Calculated properties

## orthorhombic Al2TaO5F (space group Pmn2_1)
r2SCAN+D4 results
magnetization M: 0.0 μB per atom

## LaNi3B2 (space group P6/mmm)
DFT-PBE results
magnetization M: 0.0 μB per atom

## Ca3MgSe4 (space group P4/mmm)
r2SCAN+rVV10 results
magnetization M: 0.0 μB per atom

## LuPb2 (space group I4/mmm)
DFT (r2SCAN) results
magnetization M: 0.0 μB per atom

## hexagonal RbCrO2 (space group P6_3/mmc)
r2SCAN+rVV10 results
magnetization M: 0.0 μB per atom

## AcPtSb (space group P213)
r2SCAN+rVV10 results
magnetization M: 0.0 μB per atom

## EuInBS3 (space group C2/m)
r2SCAN+rVV10 results
remark: the magnetic order is undecided
magnetization M: 1.2 μB per atom

## tetragonal Pb2InI5 (space group I4/mcm)
r2SCAN+rVV10 results
magnetization M: 0.0 μB per atom

## monoclinic calcium selenogallate (CaGa2Se4) (space group Pc)
r2SCAN+D3 results
magnetization M: 0.0 μB per atom

## hexagonal MnCoBe4 (space group P6_3mc)
DFT (r2SCAN) results
magnetization M: 0.7 μB per atom

## half-Heusler TiRhBi
DFT (r2SCAN) results
magnetization M: 0.0 μB per atom

## LiCoTiNbO6 (space group R3)
r2SCAN+U results
magnetization M: 0.0 μB per atom

## Na3Cr3Ti2O10 (space group Cm)
DFT (r2SCAN) results
magnetization M: 0.0 μB per atom

## hexagonal KZnBi (space group P-6m2)
DFT (LDA) results
magnetization M: 0.0 μB per atom

## triclinic tungsten oxytetrafluoride (WOF4) (space group P-1)
r2SCAN+D4 results
magnetization M: 0.0 μB per atom

## tetragonal TiMnPd2Sb2 (space group I-42d)
DFT-PBE results
magnetization M: 0.0 μB per atom